First-principles data

Mg5CuO6 in C2/m, no. 12, Au substitutional on Cu, 1/4 substitution / HISS (remark: doubtful) / calculated widest gap near the Fermi level: 3.296 eV
Hf3TiC2N2 in P4/mmm, neutral N-on-C antisite (next to 6 Hf), 32-atom cell, from the pure elements / DFT-r2SCAN / formation energy: -1.61 eV